Simulation summary

HSE06 on r²SCAN geometries gives an O atom (bonded to 2 Ga and 1 Zn; 3.21 Å from the defect) at interstitial H (charge +1; as a hydroxyl; nearest metals Ga at 2.4 Å, Ga at 2.4 Å, Ga at 2.9 Å, Ga at 3.1 Å and Ga at 3.7 Å) in amorphous Ga-Zn mixed oxide with a molar Ga-to-Zn ratio of 1:1 (remark: such values missed their lab check; a learned potential made the glass) an oxygen-17 quadrupolar coupling C_Q of 6.34 MHz.
GGA-PBEsol predicts that TiO$_{2}$ in its rutile form ((110) film clamped to the lattice of SnO2, space group Ima2, the ideal rutile cell's axes a ≤ b) (remark: not checked against measurements) has a unit-cell dimension a of 4.613 angstrom, a unit cell parameter b of 4.613 angstrom, a lattice parameter c of 3.211 angstrom, a volume per formula unit of 34.09 Å^3 and a maximum deviation from 90° of the angles between lattice vectors of 3.9 deg.
harmonic transition-state theory on r²SCAN+rVV10//rev-vdW-DF2 gives Al–acac cleavage in Al(CH$_{3}$CH(CH$_{2}$)CH$_{3}$)(acac)* forming Al(CH$_{3}$CH(CH$_{2}$)CH$_{3}$)* and acac* on the Al/Ir-terminated (110) surface of IrAl (acac: acetylacetonate) (remark: the same calculation in rev-vdW-DF2 missed its lab check on barriers; the saddle has no imaginary mode on a rigid slab; the surface itself rearranges) a log10 of the forward rate coefficient in s⁻¹ at 200 °C of -3.6, a log10 of the forward rate coefficient in s⁻¹ at 300 °C of -0.6, a log10 of the forward rate coefficient in s⁻¹ at 400 °C of 1.4 and a log10 of the reverse rate coefficient in s⁻¹ per surface site at 300 °C, for unit coverages of the reacting species of 6.2.
ωB97M-V//ωB97X-D3(BJ) gives the gas-phase dissociation Se(vinyl)Cl⁻ → SeCl⁻ + C2H3 (remark: not checked against measurements) a ΔE$_{diss}$(0 K) of 2.25 eV.
PBE0-D3(BJ)//ωB97X-D3(BJ) predicts that the gas-phase dissociative electron attachment e⁻ + RuMeF3 → RuF3 + CH3⁻ (remark: not checked against measurements; a ground state's spin is unsure) has a reaction threshold energy from thermochemistry at 0 K of 2.12 eV.
LDA on r²SCAN+rVV10 geometries gives a free-standing (001) film of 6 cation layers cut from θ (C2/m) Al2O3 (indexed on a 11.8 × 2.9 × 5.6 Å cell, 2×1 cell, with 5 H2O taken up on each face per 34 Å² cell) (remark: the same calculation in r2SCAN+rVV10 missed its lab check) a surface energy γ (mean of both faces, relative to the crystal and free H2O at 0 K) of -1.85 J/m² and an E$_{ads}$ per H$_{2}$O on the clean slab (negative if exothermic) of -1.916 eV.
r²SCAN + a Boltzmann size-effect model gives L12 Al3Sc (Pm-3m) (averaged over orientations, single crystal with fully diffuse surfaces) (remark: not checked against measurements; its bulk resistivity comes from a calculation that missed its lab check) a 295 K resistivity of a 5 nm-thick film of 17.6 uOhm cm, a 295 K resistivity of a 10 nm-thick film of 12.3 uOhm cm, a 295 K resistivity of a 20 nm-thick film of 9.27 uOhm cm and a 295 K resistivity of a 50 nm-thick film of 7.32 uOhm cm.
RPBE at r²SCAN's lattice gives a H interstitial defect (H$_{i}$) in wurtzite GaN (P6$_{3}$mc) (charge -1, C3v symmetry, local vibrational mode: the 2nd highest of 2) a harmonic vibrational wavenumber of 1213 1/cm.
ωB97M-V/C-PCM//B3LYP-D4 predicts that the transformation of H$_{2}$O$_{2}$ plus SiF(OH)$_{2}$(SiH$_{3}$) into H$_{2}$O plus SiF(OH)$_{2}$(OSiH$_{3}$) under aqueous conditions (1 M undissociated species in pure water, implicit solvent only) (remark: checked against only a few measurements) has a reaction free energy at 25 °C of -546.6 kJ mol⁻¹.
GGA-PBEsol gives wurtzite ZnO doped with Al (8.33% of cation sites), charge-compensated by cation vacancies (4.17% of cation sites) (fully relaxed Zn$_{42}$Al$_{4}$O$_{48}$ supercell, one special quasi-random structure) (remark: not checked against measurements) a thickness-mode electromechanical coupling coefficient kt² of 7.8 %.
ωB97M-V//ωB97X-D3(BJ) gives the gas-phase dissociation GeMe2Cl⁻ → GeMe2 + Cl⁻ (remark: not checked against measurements; a structure keeps a stray imaginary mode) a ΔE$_{diss}$(0 K) of 1.57 eV.
r²SCAN ΔSCF gives an O atom (of a hydroxyl; neighbours Ga at 1.95 Å (which has 5 O), In at 2.28 Å (6 O); H at 0.964 Å; 0.96 Å from the defect) at interstitial H (charge -1; as a hydroxyl; nearest metals Ga at 2.4 Å, Zn at 2.8 Å, In at 2.9 Å, Ga at 3.0 Å and Ga at 3.2 Å) in low-density non-crystalline InGaZnO$_{4}$ (mass density 5.24 g/cm³) (remark: a learned potential made the glass; it may ionize in a larger cell; metals trap two of the electrons, and in HSE06 such forms are almost never as stable as charge +1; includes a lasting rearrangement of the glass; without the cell's charged background, about 0.2 eV higher per unit of positive charge) an O 1s XPS binding energy shift vs. the mean over O atoms in the defect-free film of 1.25 eV.
LDA on r²SCAN+rVV10 geometries predicts that an isolated slab with 6 metal-atom layers built from bulk P21/c Hf$_{0.5}$Zr$_{0.5}$O$_{2}$ in the ($\bar{1}$11) orientation (Hf and Zr in alternate planes, bare, doped with 2 N for O and 1 O vacancy per 44 Å² cell, dopants in the second cation layer) (remark: the same calculation in r2SCAN+rVV10 missed its lab check; includes a move of the O vacancy to the surface) has an E$_{seg}$ relative to the film center (negative favors segregation) of -0.543 eV per N.
transition-state theory on PBE0-D3(BJ) predicts that the gas-phase reaction HfCp(NMe2)3 + H2O → Hf(NMe2)3(OH) + CpH (remark: not checked against measurements; the barrier from the reactants' complex may be much higher) has a log10(k$_{obs}$/s⁻¹) under pseudo-first-order conditions, 100 Pa co-reactant, 200 °C of -4.6, a log10(k$_{obs}$/s⁻¹) under pseudo-first-order conditions, 100 Pa co-reactant, 300 °C of -3.4 and a log10(k$_{obs}$/s⁻¹) under pseudo-first-order conditions, 100 Pa co-reactant, 400 °C of -2.5.
binary-encounter-Bethe (BEB) theory on Hartree-Fock orbitals with an ωB97M-V threshold gives gaseous V(SH) (name: (sulfanyl)vanadium) (remark: not checked against measurements; Hartree-Fock's electronic state may differ from DFT's) a total electron impact ionisation cross-section at 50 eV of 8.41 Å², a total electron impact ionisation cross-section at 70 eV of 8.35 Å², a total electron impact ionisation cross-section at 100 eV of 7.81 Å², a total electron impact ionisation cross-section at 200 eV of 5.97 Å², a total electron impact ionisation cross-section at 500 eV of 3.46 Å² and a total electron impact ionisation cross-section at 1000 eV of 2.10 Å².
HSE06-D3(BJ)//r²SCAN+rVV10 predicts that the etch step (*N)3Si(NH2) + HF(g) + H2O(g) → (*N)2SiF(NH2) + *NH + H2O(g) (HF breaking the Si-N back bond, with H2O as the proton's relay) on a-Si$_{3}$N$_{4}$ surface at coverages of 4.3 nm⁻² for NH$_{2}$ and 4.3 nm⁻² for NH (Si site with initial Si-N bond lengths of 1.73, 1.73, 1.79 and 1.79 Å, cleavage of the 1.79 Å bond, 1.16 nm² surface cell) (remark: one patch of a glass that a learned potential made; one site of one small amorphous model; the surface is metastable, as it has a lower form) has a calculated pre-reaction bandgap of the thin slab with surface states of 4.34 eV, an E$_{HOMO}$ (slab, before reaction, vs. vacuum) of -5.17 eV and a lowest unoccupied level of the slab relative to the vacuum level before reaction of -0.83 eV.
BEEF-vdW on rescaled rev-vdW-DF2 geometries predicts that stepped Ru(10$\bar{1}$5) with one Ru atom at a depth of 3.9 Å replaced by Ge (remark: the same calculation in rev-vdW-DF2 missed its lab check on pure metals) has an energy to replace one ruthenium atom with germanium using the elemental solids as reservoirs of 0.18 eV.
r2SCAN meta-GGA gives Y,Ce-codoped polar orthorhombic (Pca2_1) ZrO$_{2}$ with Y on 12.5% and Ce on 6.25% of the cation sites and compensating vacancies on 3.12% of the O sites (at zero stress, single quasirandom Zr$_{26}$Y$_{4}$Ce$_{2}$O$_{62}$ supercell without domain walls, tensor axes: 1 long axis, 3 along P (P = 0 in fluorite)) (remark: not checked against measurements; the polar phase is strongly distorted) a stress-form piezoelectric constant (e33) of -0.43 C/m², a stress-form piezoelectric constant (e31) of -0.20 C/m², a stress-form piezoelectric constant (e32) of -0.90 C/m², a stress-form piezoelectric constant (e15) of 0.06 C/m² and a stress-form piezoelectric constant (e24) of 0.79 C/m².
GGA-PBEsol gives a substitutional vanadium atom in fcc Rh (remark: this method missed its lab check) a principal value of the isotropic elastic dipole tensor, P (positive = expansive) of -1.7 eV.
DFT-LDA gives wurtzite GaN with Be on 12.5% of the cation sites and compensating vacancies on 4.17% of the N sites (fully relaxed Ga$_{42}$Be$_{6}$N$_{46}$ supercell, one special quasi-random structure) (remark: not checked against measurements) an a-axis length of 3.127 angstrom and a lattice constant c of 5.095 angstrom.
PBE0-D3(BJ)//ωB97X-D3(BJ) predicts that the gas-phase dissociative electron attachment e⁻ + RuCpMe(CO)2 → RuCpMe(CO)⁻ + CO (remark: not checked against measurements) has a reaction threshold energy from thermochemistry at 0 K of 0.93 eV.
a mean-field microkinetic model on RPBE//rev-vdW-DF2 (worse than guessing on published processes) predicts that thermal-mode ALD of RuAl, step 1 Ru(CO)$_{5}$, step 2 Al(CH$_{3}$)$_{3}$, step 3 H$_{2}$, on the Al-terminated RuAl(100) growth surface (doses: 10 Pa for 2 s then 100 Pa for 10 s then 100 Pa for 10 s, with 5 s purges) (remark: this model missed its lab check; growth from the precursor alone may be false; the model has no sink for the precursor's carbon, so any that stays limits growth; no growth of RuAl, with solid C favoured; that may be false, as this functional puts deposition too far uphill) has a net areal density of Al atoms added per cycle at 100 °C of 0.00 atoms/nm², a net areal density of Ru atoms added per cycle at 100 °C of 0.00 atoms/nm², a net areal density of Al atoms added per cycle at 200 °C of 0.00 atoms/nm² and a net areal density of Ru atoms added per cycle at 200 °C of 0.00 atoms/nm².
optB88-vdW//r²SCAN+rVV10 predicts that an inhibitor layer of (dimethylamino)dimethyl(octyl)silane (bound by SiMe2(nOct)(NMe2) → SiC12H28N* + ½ H2) on bare Cu(111) (1.48 nm² cell) (remark: r2SCAN+rVV10 missed its lab check on layers' densities and losses) has a coverage-dependent reaction energy per added molecule (0 to 0.7 molecules per nm²) of -0.91 eV, a coverage-dependent reaction energy per added molecule (0.7 to 1.3 molecules per nm²) of -0.78 eV and a coverage-dependent reaction energy per added molecule (1.3 to 2 molecules per nm²) of 0.23 eV.
HSE06 ΔSCF on r²SCAN+rVV10 geometries predicts that a surface O atom (bonded to Si, and to Si of the adsorbate; 0.2 Å below the adsorbate-free surface's top heavy atom) beside reacted SiF2 (inserted into a surface Si-O bond) on amorphous SiO$_{2}$ surface at a coverage of 4.1 OH per nm² (surface coverage 0.69 nm⁻²) (remark: its lab check passed, but had no case like this; one small patch, and a learned potential made the glass; the surface is metastable, as it has a lower form; other products may be lower) has an O 1s core-electron binding energy (CEBE) from the adsorbate-free substrate's vacuum level on a scale anchored to one measured line of 538.12 eV and a ΔBE(O 1s) vs. the substrate peak of -0.05 eV.
HISS predicts that O vacancy in the vicinity of the a-In$_{3}$GaZn$_{2}$O$_{8}$/a-HfO$_{2}$ interface (site in the amorphous In$_{3}$GaZn$_{2}$O$_{8}$ film, 0.5 Å off interface 1, bonds to 1 gallium, 1 hafnium and 1 zinc) (remark: one site in one model; a metastable level in HSE06; the glass itself may hold the carrier; a lower structure may be missing; the same calculation in HSE06 missed its lab check) has an ε(+2/+1) − E$_{VBM}$, a-In$_{3}$GaZn$_{2}$O$_{8}$ of 2.98 eV.
DD-r²SCAN gives a substitutional S atom complexed with a Ni interstitial defect (S$_{Si}$–Ni$_{i}$) in c-Si (overall spin moment 0 μB when the defect charge is +2, 1 μB when it is +1) (remark: such values missed their lab check) a FWHM at 0 K of the luminescence from electron capture by a centre of charge +2 of 0.08 eV and an emission bandwidth at 0 K for hole capture by a center of charge +1 of 0.11 eV.
transition-state theory on rev-vdW-DF2//r²SCAN+rVV10 gives acetone adsorbed on clean W(110) surface (1.13 nm² surface unit cell, gas-phase pressure of 10 Pa) (remark: this method missed its lab check on desorption; the adsorbed molecule has a nearly broken bond) a log10 of the equilibrium fractional coverage of the molecular (non-dissociated) precursor state at 250 °C, ignoring its reactions of 0.0.
HSE06 on r²SCAN geometries predicts that an O atom (bonded to 4 Zn at 2.01 to 2.10 Å) in amorphous In-Zn oxide (In:Zn = 1:3) (defect-free, quenched sample 4) (remark: such values missed their lab check; a learned potential made the glass; the sign means little, as η is near 1) has an oxygen-17 quadrupolar coupling C_Q of 2.35 MHz.
r²SCAN+rVV10 predicts that an antiparallel bilayer of H-WTe2 on H-MoTe2 sliding from AbA BaB to AbA CbC stacking (sites lettered from the bottom, anions in capitals, strained to a common lattice) (remark: not checked against measurements) has a sliding energy barrier from AbA BaB stacking of 40.84 meV per unit cell, a barrier height per area ΔE/A for sliding out of AbA BaB stacking of 3.766 meV/Å², a sliding barrier ΔE from the AbA CbC state of 2.42 meV per unit cell and a max. interlayer shear stress (initial stacking AbA BaB) of 689 MPa.
rev-vdW-DF2 predicts that OH adsorbed on the Al-terminated θ-CuAl$_{2}$(001) surface has a net QTAIM charge on the adsorbate of -0.96 e, a ΔΦ (after minus before adsorption) at one adsorbate per 1.46 nm² of -0.21 eV and a highest-frequency harmonic mode of the adsorbate of 3577 1/cm.
HSE06 hybrid DFT gives a Si atom (bonded to 3 O at 1.57 to 1.63 Å and 1 F at 1.63 Å; bonded to the added F; 0.1 Å into the amorphous Al2O3 from the interface) at an O vacancy with added F (charge +1; 0.3 Å into the amorphous Al2O3 from the interface) in a stack of amorphous SiO$_{2}$ with an amorphous Al$_{2}$O$_{3}$ overlayer (remark: one small model of the interface; includes a wider rearrangement of the stack) a ground-state Si partial charge from intrinsic atomic orbitals of 1.84 e.
PBEsol at r²SCAN's lattice gives Si replacing Hf (Si$_{Hf}$) in monoclinic HfO$_{2}$ (P2$_{1}$/c) (q = 0, point group C1) an average distance between the defect Si atom and 3 neighboring O atoms of 1.688 angstrom.